First-principles data

crystal; symmetry; system; theory; remark; result
clean Ru(0001); -; inhibitor layer of phenol (bound by phenol → C6H5O* + ½ H2), A = 1.57 nm² per cell; r2SCAN+rVV10; this method missed its lab check on layers' densities and losses; saturation packing density, limited by available sites or by a loss of over 2.0 eV in energy gain relative to the first molecule 2.5 molecules per nm²
[MoCl3(OH)2(H2O)]− in water; -; octahedral structure, 2S + 1 = 3; ωB97M-V/SMD//B3LYP-D4 with no outer waters; -; "E_HOMO -8.509 eV; E_LUMO (possibly a diffuse state) -0.253 eV; implicit solvation energy -251.8 kJ/mol; electric dipole moment μ (centre-of-mass origin) 5.64 D"
H3O⁺-promoted acid hydrolysis of the B–O bond of the B(OH)2–OSi(OH)3 cluster in water (model of borosilicate glass); -; no further explicit waters, etchant at 1 mol/L, associative path; r2SCAN-D4/SMD//B3LYP-D4; "this method missed its lab check; with so few waters the separated reactants lie too high, so the etchant seems too reactive"; "activation free energy at 25 °C (largest rise from the reactants or any earlier minimum) 83.5 kJ/mol; base-10 logarithm of the per-bond Eyring rate in s⁻¹ at 25 °C and an etchant concentration of 1 mol L⁻¹ -1.8"
H/Si(001)-(2×1); -; "reaction PH3(g) + H* → PH2* + H2(g) (exchange with a surface group; the two bonds swap partners) at a surface Ge atom next to Si, A = 2.36 nm² per surface cell"; r2SCAN+rVV10; -; "transition-state interatomic distance of the P–Ge bond made in the reaction 2.78 angstrom; TS distance between the two H atoms that become bonded 0.98 angstrom; transition-state interatomic distance of the P–H bond broken in the reaction 1.69 angstrom; transition-state interatomic distance of the Ge–H bond broken in the reaction 1.88 angstrom; lower bound on the imaginary frequency of the transition state 1129 cm-1"
α-Al2O3; R-3c; V_O–Cl_O complex, energetically preferred configuration in each charge state; r²SCAN; "the supercell may bias an open shell's anisotropy; not checked against measurements"; "biaxial strain coefficient of the formation energy, (001) plane, tensile strain positive, charge state q = 0 -346 meV/%; lowest slope of formation energy vs. tensile strain among defect orientations, uniaxial stress along [100], charge 0 -149 meV/%; strain sensitivity of the defect formation energy under [100] uniaxial tensile stress, signed maximum over orientations (q = 0) -81 meV/%"
hydroxylated monoclinic HfO2(-111) with 2.3 terminal and 2.3 bridging OH/nm²; -; reaction O-H* + TaCl5 → O-TaCl4* + HCl (first ligand exchange), A = 1.31 nm² per surface cell; r2SCAN+rVV10; other bonds change too; Ta–O distance for the bond formed in the reaction, in the product 1.80 angstrom
gaseous GaMe2(tBu); -; -; PBE0-D3(BJ); -; "shortest Ga-C bond length (center to ligand) 1.968 angstrom; maximum centre–ligand Ga–C bond distance 1.995 angstrom; intrinsic atomic orbital charge on the central Ga 0.89 e; Bader charge of the central Ga atom 1.30 e"
Si(001)-(2×1)-Cl surface with the in-plane lattice strained −1.5% from its unstrained value; -; "reaction SiH4(g) + Cl* → H* + SiH3Cl(g) (exchange with a surface group; the two bonds swap partners) at a surface Si atom, A = 2.29 nm² per surface cell"; r2SCAN+rVV10; "not checked against measurements; includes a rearrangement after desorption"; desorption energy of the volatile product -0.20 eV
N2H4(a) → NH2NH(a) + H(a) on the Mo(110) surface with a preadsorbed fluorine density of 10.7 atoms/nm²; -; in-plane cell area 1.12 nm²; rev-vdW-DF2; "this method missed its lab check on clean surfaces' barriers; the layer has a lower arrangement that the search missed; the layer rearranges into a higher form than its reference, and a lower one may exist; any barrier to entering the layer is left out"; apparent activation energy relative to the gas-phase reactant -1.07 eV
a-Si:H with C_H = 10 at.% (simulation cell: H12Si108); -; reaction Si-Si + NH3 → Si-NH2 + H-Si of one molecule with one Si-Si bond, at one 2.48 Å bond picked for a low transition state, with the attacked Si bonded to 1 H and 3 Si, and the leaving Si to 4 Si at angles of 101°, 118° and 126° to the bond; r2SCAN+rVV10; "not checked against measurements; a learned potential made the glass; other bonds change too; some cells of the glass have a lower form"; energy of the unreacted molecule adjacent to the bond vs. the isolated molecule and guest-free glass -1.16 eV
aqueous cleavage of the Si-N bond of Si(OH)3-N(SiH3)2 (a cluster model of silicon nitride) by water (helped by NH4⁺); -; associative pathway, 3 additional explicit waters, etchant concentration 1 mol/L; ωB97M-V/C-PCM//B3LYP-D4; this method missed its lab check; "relative Gibbs energy of the pre-reactive complex (25 °C, separated reactants as zero) 17.8 kJ/mol; activation free energy ΔG‡ from the isolated reactants to TS1 at 25 °C (H transfer with formation of the Si-O bond) 103.3 kJ/mol; ΔG(separated reactants → intermediate adduct) at 25 °C 93.5 kJ/mol; Gibbs free energy of the product complex relative to the separated reactants at 25 °C 3.4 kJ/mol"
reaction OsO2Cl2⁺(g) → OsOCl2(g) + O⁺(g); -; -; ωB97M-V//ωB97X-D3(BJ); not checked against measurements; 0 K dissociation energy 8.37 eV
stack of α-In2Se3-type In2S3 (fourfold side up), α-In2Se3-type In2S3 (fourfold side down) and α-In2Se3-type In2S3 (fourfold side down) (bottom to top) in AcBbA BcCaB CaAbC stacking; -; anion positions in capital letters, lowest atomic plane first; rev-vdW-DF2 with spin-orbit coupling; "not checked against measurements; rough, as the gap is nearly or fully closed"; "CBM weight on layer 2 from the bottom 7 %; CBM weight on layer 3 from the bottom 88 %"
hexagonal La2O3; P-3m1; Ar_i defect, at the lowest point of the migration energy curve; r²SCAN; "a rival form or path lies close; not checked against measurements"; V_rel (q = 0) 13.5 Å3
clean W(110); -; reaction MoCl5 → MoCl4* + Cl* (dissociative adsorption), A = 1.13 nm² per surface cell; rev-vdW-DF2//r2SCAN+rVV10; "not checked against measurements; its electronic state is in doubt"; adsorption energy before reaction, E(adsorbed) − E(separated) -6.19 eV
monoclinic ZrO2; P21/c; interstitial Ta; r²SCAN; "the spin is unsure; a lower state may be missing"; "no. of unpaired electrons for defect charge +5 0.0; no. of unpaired electrons for defect charge +4 1; no. of unpaired electrons for defect charge +3 0.0; no. of unpaired electrons for defect charge +2 1; no. of unpaired electrons for defect charge +1 0.0; Ta site-projected magnetic moment inside the PAW augmentation sphere, defect charge +4 0.44 Bohr magnetons"